Computed values

Task: estimate the HSE result for interstitial F in monoclinic As2Se3 in P21/c (μ_i = μ_i(pure element) for every species) (remark: a lower state may be missing; the guest may have taken a host atom's site; not checked against measurements).
Answer: defect formation energy of the +3 charge state for E_F at the valence band edge -2.29 eV

Q: What does r2SCAN with HSE06 band edges give for Ba on C's site in 3C-SiC in F-43m (in the growth that favours it most, with chemical potentials relative to the elements of -0.74 eV for Ba and -0.28 eV for C) (remark: not converged with the cell's size; an unsure finite-size correction; not checked against measurements)?
A: The defect formation energy of the +4 charge state for E_F at the valence band edge is 7.16 eV and the defect formation energy of the +3 charge state for E_F at the valence band edge is 7.95 eV.

Task: estimate the r2SCAN with HSE06 band edges result for substitutional Sb on the B site in cubic BN (at the chemical-potential limit giving the lowest formation energy, Δμ(Sb) = 0 eV, Δμ(B) = -1.6 eV (elemental references)) (remark: not converged with the cell's size; not checked against measurements).
Answer: defect formation energy of the +1 charge state for E_F at the valence band edge 10.37 eV and defect formation energy of the 0 charge state for E_F at the valence band edge 15.14 eV

Task: estimate the HSE result for substitutional Au on the Si site in ZrSiO4 in I41/amd (μ_i = μ_i(pure element) for every species) (remark: not checked against measurements).
Answer: defect formation energy of the -3 charge state for E_F at the valence band edge 22.64 eV

Q: What does r2SCAN+rVV10 with HSE06 band edges give for substitutional Zr on the W site in 2H-WSe2 (at the chemical-potential limit giving the lowest formation energy, Δμ(Zr) = -2.88 eV, Δμ(W) = 0 eV (elemental references)) (remark: not checked against measurements)?
A: The defect formation energy of the -1 charge state for E_F at the valence band edge is 1.89 eV, the defect formation energy of the -2 charge state for E_F at the valence band edge is 2.65 eV and the E_form (E_F at midgap) is 1.14 eV.

Q: What does r2SCAN with HSE06 band edges give for interstitial Li in InAl7N8 in Cm (an ordered alloy, with chemical potentials relative to the elements of -0.84 eV for Li) (remark: a lower state may be missing; not checked against measurements)?
A: The defect formation energy of the +1 charge state for E_F at the valence band edge is -0.94 eV and the E_form (E_F at midgap) is 1.32 eV.

Q: What does r2SCAN with HSE06 band edges give for substitutional Ir on the Zn site in zinc indium gallium oxide ZnInGaO4 in R3m (at the chemical-potential limit giving the lowest formation energy, Δμ(Ir) = 0 eV, Δμ(Zn) = -1.86 eV (elemental references)) (remark: an unsure finite-size correction; not checked against measurements)?
A: The defect formation energy of the +3 charge state for E_F at the valence band edge is -3.11 eV.

Q: What does r2SCAN+rVV10 with HSE06 band edges give for substitutional W on the Ge site in cristobalite-like GeSe2 in I-42d (at the chemical-potential limit giving the lowest formation energy, Δμ(W) = -1.83 eV, Δμ(Ge) = -0.9 eV (elemental references)) (remark: an unsure finite-size correction; not checked against measurements)?
A: The defect formation energy of the -4 charge state for E_F at the valence band edge is 10.70 eV.

Task: estimate the r2SCAN with HSE06 band edges result for substitutional Sr on the Ge site in zinc-blende Ge0.5Si0.5 (at the chemical-potential limit giving the lowest formation energy, Δμ(Sr) = -1.68 eV, Δμ(Ge) = 0 eV (elemental references)) (remark: not converged with the cell's size; not checked against measurements).
Answer: defect formation energy of the 0 charge state for E_F at the valence band edge 4.96 eV, defect formation energy of the -1 charge state for E_F at the valence band edge 5.42 eV, defect formation energy of the -2 charge state for E_F at the valence band edge 6.32 eV and E_form (E_F at midgap) 4.87 eV

Q: What does r2SCAN with HSE06 band edges + a polaron self-interaction correction give for substitutional Al on the Ge site in α-quartz GeO2 (at the chemical-potential limit giving the lowest formation energy, Δμ(Al) = -6.76 eV, Δμ(Ge) = -3.08 eV (elemental references)) (remark: not checked against measurements)?
A: The defect formation energy of the 0 charge state for E_F at the valence band edge is 2.18 eV.

Task: estimate the r2SCAN with HSE06 band edges result for substitutional Pb on the Ti site in anatase TiO2 (at the chemical-potential limit giving the lowest formation energy, Δμ(Pb) = -1.73 eV, Δμ(Ti) = -7.8 eV (elemental references)) (remark: not checked against measurements).
Answer: defect formation energy of the 0 charge state for E_F at the valence band edge 2.10 eV and E_form (E_F at midgap) 2.10 eV

Task: estimate the r2SCAN with HSE06 band edges result for substitutional As on the Mg site in rutile MgF2 (at the chemical-potential limit giving the lowest formation energy, Δμ(As) = 0 eV, Δμ(Mg) = -5.46 eV (elemental references)) (remark: an unsure finite-size correction; not checked against measurements).
Answer: defect formation energy of the -3 charge state for E_F at the valence band edge 27.64 eV, defect formation energy of the -4 charge state for E_F at the valence band edge 37.27 eV and defect formation energy of the -5 charge state for E_F at the valence band edge 47.16 eV

Task: estimate the r2SCAN+rVV10 with HSE06 band edges result for Si on Se's site in wurtzite CdSe in P63mc (in the growth that favours it most, with chemical potentials relative to the elements of 0 eV for Si and -1.45 eV for Se) (remark: an unsure finite-size correction; not checked against measurements).
Answer: defect formation energy of the +4 charge state for E_F at the valence band edge 1.08 eV

Q: What does HSE give for interstitial Ni in calcium fluoride CaF2 in Fm-3m (μ_i = μ_i(pure element) for every species) (remark: a lower state may be missing; a hybrid suits this metal reservoir poorly; not checked against measurements)?
A: The defect formation energy of the -2 charge state for E_F at the valence band edge is 22.08 eV.

Q: What does r2SCAN with HSE06 band edges give for substitutional vanadium on the Zn site in zinc oxide ZnO (at the chemical-potential limit giving the lowest formation energy, Δμ(V) = -1.91 eV, Δμ(Zn) = 0 eV (elemental references)) (remark: an unsure finite-size correction; not checked against measurements)?
A: The defect formation energy of the +3 charge state for E_F at the valence band edge is -4.54 eV.

Q: What does r2SCAN with HSE06 band edges give for interstitial Fe in sinoite (Si2ON2) (at the chemical-potential limit giving the lowest formation energy, Δμ(Fe) = 0 eV (elemental reference)) (remark: a lower state may be missing; not checked against measurements)?
A: The defect formation energy of the +1 charge state for E_F at the valence band edge is 0.14 eV, the defect formation energy of the 0 charge state for E_F at the valence band edge is 4.81 eV, the defect formation energy of the -1 charge state for E_F at the valence band edge is 9.29 eV, the defect formation energy of the -2 charge state for E_F at the valence band edge is 14.77 eV and the E_form (E_F at midgap) is 3.45 eV.

Task: estimate the r2SCAN with HSE06 band edges result for substitutional B on the O site in rhombohedral BaTiO3 in R3m (at the chemical-potential limit giving the lowest formation energy, Δμ(B) = -0.75 eV, Δμ(O) = -4.62 eV (elemental references)) (remark: not checked against measurements).
Answer: defect formation energy of the +4 charge state for E_F at the valence band edge -9.47 eV, defect formation energy of the +3 charge state for E_F at the valence band edge -6.01 eV, defect formation energy of the +2 charge state for E_F at the valence band edge -2.08 eV, defect formation energy of the -1 charge state for E_F at the valence band edge 8.00 eV and defect formation energy of the -3 charge state for E_F at the valence band edge 15.06 eV

Q: What does r2SCAN with HSE06 band edges + a polaron self-interaction correction give for substitutional Na on the Sn site in tetragonal rutile SnO2 (at the chemical-potential limit giving the lowest formation energy, Δμ(Na) = -2.42 eV, Δμ(Sn) = -3.41 eV (elemental references)) (remark: not checked against measurements)?
A: The defect formation energy of the -2 charge state for E_F at the valence band edge is 9.54 eV.

Q: What does r2SCAN with HSE06 band edges give for interstitial Ta in CuAu-ordered Ga0.5Al0.5As in P-4m2 (ordered alloy, under the most favorable growth conditions for the defect, Δμ_Ta = -0.51 eV relative to the elemental phase) (remark: a lower state may be missing; an unsure finite-size correction; not checked against measurements)?
A: The defect formation energy of the +5 charge state for E_F at the valence band edge is 3.12 eV, the defect formation energy of the +4 charge state for E_F at the valence band edge is 2.91 eV and the defect formation energy of the +3 charge state for E_F at the valence band edge is 2.57 eV.

Task: estimate the r2SCAN+rVV10 with HSE06 band edges result for substitutional N on the Se site in alpha-GeSe (at the chemical-potential limit giving the lowest formation energy, Δμ(N) = -1.03 eV, Δμ(Se) = -0.45 eV (elemental references)) (remark: not checked against measurements).
Answer: defect formation energy of the +1 charge state for E_F at the valence band edge 2.43 eV, defect formation energy of the -1 charge state for E_F at the valence band edge 2.61 eV and E_form (E_F at midgap) 1.93 eV

Task: estimate the r2SCAN with HSE06 band edges result for interstitial P in aluminum nitride AlN (at the chemical-potential limit giving the lowest formation energy, Δμ(P) = 0 eV (elemental reference)) (remark: a lower state may be missing; an unsure finite-size correction; not checked against measurements).
Answer: defect formation energy of the +5 charge state for E_F at the valence band edge -1.25 eV, defect formation energy of the +4 charge state for E_F at the valence band edge 0.14 eV, defect formation energy of the +3 charge state for E_F at the valence band edge 1.20 eV and defect formation energy of the +2 charge state for E_F at the valence band edge 3.44 eV

Task: estimate the r2SCAN with HSE06 band edges result for Fe on Al's site in α-Al2O3 in R-3c (in the growth that favours it most, with chemical potentials relative to the elements of -0.74 eV for Fe and -4.77 eV for Al) (remark: not checked against measurements).
Answer: defect formation energy of the +2 charge state for E_F at the valence band edge -2.48 eV, defect formation energy of the +1 charge state for E_F at the valence band edge -1.30 eV, defect formation energy of the 0 charge state for E_F at the valence band edge 0.58 eV, defect formation energy of the -1 charge state for E_F at the valence band edge 5.16 eV, defect formation energy of the -2 charge state for E_F at the valence band edge 12.62 eV and E_form (E_F at midgap) 0.58 eV

Q: What does r2SCAN with HSE06 band edges + a polaron self-interaction correction give for substitutional P on the N site in ordered Sc0.125Al0.875N in Cm (ordered alloy, substitution at a 2a site surrounded by 4 aluminum atoms on average 1.94 Å away, grown to best favour this substitution, with phosphorus and nitrogen chemical potentials of -2.08 and -3.05 eV referenced to the pure elements) (remark: the host itself is unstable; the chemical potentials are unsure; not checked against measurements)?
A: The defect formation energy of the +1 charge state for E_F at the valence band edge is 0.94 eV.

Q: What does r2SCAN with HSE06 band edges give for Y on Ge's site in diamond-cubic Ge in Fd-3m (in the growth that favours it most, with chemical potentials relative to the elements of -2.07 eV for Y and 0 eV for Ge) (remark: an unsure finite-size correction; not converged with the cell's size; not checked against measurements)?
A: The defect formation energy of the +1 charge state for E_F at the valence band edge is 3.56 eV.

Q: What does r2SCAN with HSE06 band edges give for interstitial Al in ordered Hf0.5Zr0.5O2 in P-1 (ordered alloy, under the most favorable growth conditions for the defect, Δμ_Al = -0.49 eV relative to the elemental phase) (remark: a lower state may be missing; not checked against measurements)?
A: The defect formation energy of the +3 charge state for E_F at the valence band edge is -8.73 eV, the defect formation energy of the +2 charge state for E_F at the valence band edge is -4.33 eV, the defect formation energy of the +1 charge state for E_F at the valence band edge is -0.01 eV and the E_form (E_F at midgap) is -0.66 eV.

Q: What does r2SCAN+rVV10 with HSE06 band edges give for interstitial N in 3R-MoS2 (at the chemical-potential limit giving the lowest formation energy, Δμ(N) = -1.03 eV (elemental reference)) (remark: a lower state may be missing; not checked against measurements)?
A: The defect formation energy of the +1 charge state for E_F at the valence band edge is 3.71 eV, the defect formation energy of the 0 charge state for E_F at the valence band edge is 3.73 eV, the defect formation energy of the -1 charge state for E_F at the valence band edge is 4.36 eV and the E_form (E_F at midgap) is 3.65 eV.

Task: estimate the r2SCAN with HSE06 band edges result for interstitial Na in Al7BN8 in Cm (ordered alloy, under the most favorable growth conditions for the defect, Δμ_Na = 0 eV relative to the elemental phase) (remark: a lower state may be missing; not checked against measurements).
Answer: defect formation energy of the +1 charge state for E_F at the valence band edge 0.30 eV, defect formation energy of the 0 charge state for E_F at the valence band edge 4.54 eV and E_form (E_F at midgap) 2.85 eV

Task: estimate the r2SCAN with HSE06 band edges result for interstitial As in B4C in Cm (at the chemical-potential limit giving the lowest formation energy, Δμ(As) = -0.51 eV (elemental reference)) (remark: a lower state may be missing; an unsure finite-size correction; the guest may have taken a host atom's site; not checked against measurements).
Answer: defect formation energy of the +3 charge state for E_F at the valence band edge 6.42 eV

Q: What does HSE give for substitutional B on the O site in rhombohedral LiNbO3 in R3c (μ_i = μ_i(pure element) for every species) (remark: not checked against measurements)?
A: The defect formation energy of the +3 charge state for E_F at the valence band edge is -5.85 eV, the defect formation energy of the +2 charge state for E_F at the valence band edge is -1.45 eV, the defect formation energy of the -1 charge state for E_F at the valence band edge is 11.97 eV and the defect formation energy of the -3 charge state for E_F at the valence band edge is 21.46 eV.

Task: estimate the r2SCAN with HSE06 band edges result for interstitial Ni in monoclinic HfO2 (at the chemical-potential limit giving the lowest formation energy, Δμ(Ni) = 0 eV (elemental reference)) (remark: a lower state may be missing; not checked against measurements).
Answer: defect formation energy of the +3 charge state for E_F at the valence band edge -4.11 eV, defect formation energy of the +2 charge state for E_F at the valence band edge -3.43 eV, defect formation energy of the +1 charge state for E_F at the valence band edge -0.72 eV, defect formation energy of the 0 charge state for E_F at the valence band edge 3.25 eV and E_form (E_F at midgap) 2.12 eV

Q: What does r2SCAN with HSE06 band edges give for B on O's site in alpha-Ga2O3 in R-3c (in the growth that favours it most, with chemical potentials relative to the elements of -1.53 eV for B and -3.34 eV for O) (remark: not checked against measurements)?
A: The defect formation energy of the +3 charge state for E_F at the valence band edge is -6.52 eV, the defect formation energy of the -1 charge state for E_F at the valence band edge is 10.56 eV, the defect formation energy of the -2 charge state for E_F at the valence band edge is 14.88 eV, the defect formation energy of the -3 charge state for E_F at the valence band edge is 20.15 eV and the E_form (E_F at midgap) is 0.44 eV.

Q: What does r2SCAN with HSE06 band edges + a hydrogenic model with r2SCAN's band mass give for substitutional vanadium on the In site in indium nitride InN (μ_V = -2.51 eV and μ_In = 0 eV, referenced to the elements) (remark: an unsure finite-size correction; not checked against measurements)?
A: The defect formation energy of the +1 charge state for E_F at the valence band edge is -1.42 eV and the defect formation energy of the 0 charge state for E_F at the valence band edge is -0.75 eV.